* In2MgN4Sn (Pmm2): HISS calculated smallest direct gap 2.036 eV
* C10H24P2O4 (C2/m): RS-DDH calculated smallest direct gap 7.082 eV